Computed values

MoF6 adsorbed on bare rutile SnO2(110), coverage 0.78 per nm², intact / r2SCAN+rVV10 (remark: the gap nearly closes, so it's sensitive to the cell and method; at best metastable, as a reacted form is lower in r2SCAN+rVV10) / closest bonding distance of adsorbate F to surface Sn: 2.33 Å / largest change in Mo–F bond distance upon adsorption: 0.073 Å